{"formula": "CaDy2O4", "sg": "Fd-3m", "xc": "r²SCAN+rVV10", "electron DOS mass [m0]": 0.49, "hole density-of-states effective mass [m0]": 8.36, "minimum energy separation to the next conduction band for states near the CBM [eV]": 0.03, "electron effective mass in the lightest direction [m0]": 0.48, "largest principal value of the conduction-band effective mass tensor [m0]": 0.48, "energy separation between the CBM and the opposite-spin conduction band edge [eV]": 0.00}
{"formula": "SiBAsO6", "sg": "P1", "xc": "r²SCAN+rVV10", "electron DOS mass [m0]": 0.67, "hole density-of-states effective mass [m0]": 10.06, "minimum energy separation to the next conduction band for states near the CBM [eV]": 3.42, "electron effective mass in the lightest direction [m0]": 0.58, "largest principal value of the conduction-band effective mass tensor [m0]": 0.88, "energy separation between the CBM and the opposite-spin conduction band edge [eV]": 0.00}
{"formula": "Ba6In2O9", "sg": "I4/m", "xc": "r2SCAN meta-GGA", "electron DOS mass [m0]": 0.42, "hole density-of-states effective mass [m0]": 4.24, "minimum energy separation to the next conduction band for states near the CBM [eV]": 1.14, "electron effective mass in the lightest direction [m0]": 0.41, "largest principal value of the conduction-band effective mass tensor [m0]": 0.44, "energy separation between the CBM and the opposite-spin conduction band edge [eV]": 0.00}
{"formula": "Na2SrTeI2", "sg": "P4/nmm", "xc": "r²SCAN+rVV10", "electron DOS mass [m0]": 0.43, "hole density-of-states effective mass [m0]": 0.99, "minimum energy separation to the next conduction band for states near the CBM [eV]": 0.29, "electron effective mass in the lightest direction [m0]": 0.26, "energy separation between the CBM and the opposite-spin conduction band edge [eV]": 0.00, "energy separation to the next conduction band at the CBM [eV]": 0.30}
{"formula": "LiCuBeAl2S5", "sg": "P21", "xc": "r2SCAN meta-GGA", "electron DOS mass [m0]": 1.70, "hole density-of-states effective mass [m0]": 3.04, "minimum energy separation to the next conduction band for states near the CBM [eV]": 0.01, "electron effective mass in the lightest direction [m0]": 0.42, "largest principal value of the conduction-band effective mass tensor [m0]": 4.35, "energy separation between the CBM and the opposite-spin conduction band edge [eV]": 0.00}
{"formula": "GaVI2Br", "sg": "Cmcm", "xc": "r²SCAN+rVV10", "electron DOS mass [m0]": 2.15, "hole density-of-states effective mass [m0]": 1.59, "minimum energy separation to the next conduction band for states near the CBM [eV]": 0.22, "electron effective mass in the lightest direction [m0]": 1.08, "largest principal value of the conduction-band effective mass tensor [m0]": 2.97, "energy separation between the CBM and the opposite-spin conduction band edge [eV]": 0.67}
{"formula": "Ca4Bi2O9", "sg": "P-3c1", "xc": "r2SCAN meta-GGA", "electron DOS mass [m0]": 0.51, "hole density-of-states effective mass [m0]": 7.38, "minimum energy separation to the next conduction band for states near the CBM [eV]": 0.41, "electron effective mass in the lightest direction [m0]": 0.54, "largest principal value of the conduction-band effective mass tensor [m0]": 0.54, "energy separation between the CBM and the opposite-spin conduction band edge [eV]": 0.00}
{"formula": "LiZnBeAlSe4", "sg": "Pc", "xc": "r²SCAN+rVV10, without spin-orbit coupling, at 300 K", "electron DOS mass [m0]": 0.25, "hole density-of-states effective mass [m0]": 1.48}
{"formula": "AlAsO4", "sg": "R-3", "xc": "r²SCAN+rVV10", "electron DOS mass [m0]": 0.46, "hole density-of-states effective mass [m0]": 11.49, "minimum energy separation to the next conduction band for states near the CBM [eV]": 1.80, "electron effective mass in the lightest direction [m0]": 0.45, "largest principal value of the conduction-band effective mass tensor [m0]": 0.53, "energy separation between the CBM and the opposite-spin conduction band edge [eV]": 0.00}
{"formula": "Cs2AgYF6", "sg": "Fm-3m", "xc": "r²SCAN+rVV10", "electron DOS mass [m0]": 0.52, "hole density-of-states effective mass [m0]": 21.24, "minimum energy separation to the next conduction band for states near the CBM [eV]": 2.11, "electron effective mass in the lightest direction [m0]": 0.53, "largest principal value of the conduction-band effective mass tensor [m0]": 0.53, "energy separation between the CBM and the opposite-spin conduction band edge [eV]": 0.00}
{"formula": "rock salt BaO", "xc": "r2SCAN meta-GGA", "electron DOS mass [m0]": 1.19, "hole density-of-states effective mass [m0]": 3.82, "minimum energy separation to the next conduction band for states near the CBM [eV]": 4.11, "electron effective mass in the lightest direction [m0]": 0.51, "largest principal value of the conduction-band effective mass tensor [m0]": 0.51, "energy separation between the CBM and the opposite-spin conduction band edge [eV]": 0.00, "lab value": "BaO (phase not stated): electron mass 0.86 m_e (500 to 700 K, polaron, Hall mobility)"}
{"formula": "VTe4", "sg": "P4/mcc", "xc": "r²SCAN+rVV10", "electron DOS mass [m0]": 1.26, "hole density-of-states effective mass [m0]": 4.22, "minimum energy separation to the next conduction band for states near the CBM [eV]": 0.47, "electron effective mass in the lightest direction [m0]": 0.35, "largest principal value of the conduction-band effective mass tensor [m0]": 1.79, "energy separation between the CBM and the opposite-spin conduction band edge [eV]": 0.00}
{"formula": "NaTlBi2Ti2O8", "sg": "P21", "xc": "r²SCAN+rVV10", "electron DOS mass [m0]": 3.12, "hole density-of-states effective mass [m0]": 1.79, "minimum energy separation to the next conduction band for states near the CBM [eV]": 0.00, "electron effective mass in the lightest direction [m0]": 0.85, "energy separation between the CBM and the opposite-spin conduction band edge [eV]": 0.00, "energy separation to the next conduction band at the CBM [eV]": 0.00}
{"formula": "Mg2ZnO3", "sg": "Immm", "xc": "r2SCAN meta-GGA", "electron DOS mass [m0]": 0.33, "hole density-of-states effective mass [m0]": 9.06, "electron effective mass in the lightest direction [m0]": 0.33, "largest principal value of the conduction-band effective mass tensor [m0]": 0.34, "energy separation between the CBM and the opposite-spin conduction band edge [eV]": 0.00, "minimum splitting between the top two valence bands near the VBM [eV]": 0.22}
{"formula": "GaVI3", "sg": "R3c", "xc": "r²SCAN+rVV10", "electron DOS mass [m0]": 4.51, "hole density-of-states effective mass [m0]": 10.00, "minimum energy separation to the next conduction band for states near the CBM [eV]": 0.00, "electron effective mass in the lightest direction [m0]": 1.92, "largest principal value of the conduction-band effective mass tensor [m0]": 2.00, "energy separation between the CBM and the opposite-spin conduction band edge [eV]": 1.01}
{"formula": "Mg2HgCdS4", "sg": "I-42m", "xc": "r2SCAN meta-GGA", "electron DOS mass [m0]": 0.22, "hole density-of-states effective mass [m0]": 2.05, "minimum energy separation to the next conduction band for states near the CBM [eV]": 2.12, "electron effective mass in the lightest direction [m0]": 0.22, "largest principal value of the conduction-band effective mass tensor [m0]": 0.25, "energy separation between the CBM and the opposite-spin conduction band edge [eV]": 0.00}
{"formula": "LiAlSi2N4", "sg": "Pc", "xc": "a calculation of effective masses (r²SCAN on HSE06's structure, without spin-orbit coupling)", "electron DOS mass [m0]": 0.42, "hole density-of-states effective mass [m0]": 1.92, "⟨m_h*⟩ [m0]": 1.64, "minimum energy separation to the next conduction band for states near the CBM [eV]": 0.65, "electron effective mass in the lightest direction [m0]": 0.38, "largest principal value of the conduction-band effective mass tensor [m0]": 0.48}
{"formula": "Cs5AuI4", "sg": "C2/m", "xc": "r²SCAN+rVV10", "electron DOS mass [m0]": 2.32, "hole density-of-states effective mass [m0]": 4.99, "minimum energy separation to the next conduction band for states near the CBM [eV]": 0.24, "electron effective mass in the lightest direction [m0]": 0.40, "largest principal value of the conduction-band effective mass tensor [m0]": 24.55, "energy separation between the CBM and the opposite-spin conduction band edge [eV]": 0.00}
{"formula": "RbAg2VO4", "sg": "I-42m", "xc": "r²SCAN+rVV10", "electron DOS mass [m0]": 1.31, "hole density-of-states effective mass [m0]": 1.33, "minimum energy separation to the next conduction band for states near the CBM [eV]": 0.75, "electron effective mass in the lightest direction [m0]": 0.89, "largest principal value of the conduction-band effective mass tensor [m0]": 1.11, "energy separation between the CBM and the opposite-spin conduction band edge [eV]": 0.00}
{"formula": "ZnSnN2", "sg": "P3m1", "xc": "a calculation of effective masses (r²SCAN on HSE06's structure, without spin-orbit coupling)", "electron DOS mass [m0]": 0.13, "hole density-of-states effective mass [m0]": 4.45, "⟨m_h*⟩ [m0]": 0.72, "minimum energy separation to the next conduction band for states near the CBM [eV]": 3.44, "electron effective mass in the lightest direction [m0]": 0.12, "largest principal value of the conduction-band effective mass tensor [m0]": 0.15}
{"formula": "CaSnF6", "sg": "P-31c", "xc": "r²SCAN+rVV10", "electron DOS mass [m0]": 0.71, "hole density-of-states effective mass [m0]": 35.21, "minimum energy separation to the next conduction band for states near the CBM [eV]": 0.83, "electron effective mass in the lightest direction [m0]": 0.70, "largest principal value of the conduction-band effective mass tensor [m0]": 0.74, "energy separation between the CBM and the opposite-spin conduction band edge [eV]": 0.00}
{"formula": "GaCl3", "sg": "Cmce", "xc": "r2SCAN meta-GGA", "electron DOS mass [m0]": 0.66, "hole density-of-states effective mass [m0]": 7.47, "minimum energy separation to the next conduction band for states near the CBM [eV]": 0.46, "electron effective mass in the lightest direction [m0]": 0.63, "largest principal value of the conduction-band effective mass tensor [m0]": 0.73, "energy separation between the CBM and the opposite-spin conduction band edge [eV]": 0.00}
{"formula": "Ac6WO12", "sg": "R-3", "xc": "r²SCAN+rVV10", "electron DOS mass [m0]": 11.85, "hole density-of-states effective mass [m0]": 13.56, "minimum energy separation to the next conduction band for states near the CBM [eV]": 0.06, "electron effective mass in the lightest direction [m0]": 6.78, "largest principal value of the conduction-band effective mass tensor [m0]": 7.83, "energy separation between the CBM and the opposite-spin conduction band edge [eV]": 0.00}
{"formula": "K2Ba3Hf2O5ClF5", "sg": "P4mm", "xc": "r²SCAN+rVV10", "electron DOS mass [m0]": 0.57, "hole density-of-states effective mass [m0]": 1.29, "minimum energy separation to the next conduction band for states near the CBM [eV]": 0.11, "electron effective mass in the lightest direction [m0]": 0.36, "energy separation between the CBM and the opposite-spin conduction band edge [eV]": 0.00, "energy separation to the next conduction band at the CBM [eV]": 0.18}